Calculated properties

## MoRu2Co in P-6m2
revPBE results
electronic DOS in a window of about ±0.4 eV centered on the Fermi energy: 1.163 states/eV per atom
spin polarization P close to the Fermi level: -8.63 %
maximum spin magnetic moment on a single atom: 1.589 μB

## Ir2Cu3Ni3 in No. 10, 1/1 superlattice
PBE results
average volume per atom: 12.4 Å^3/atom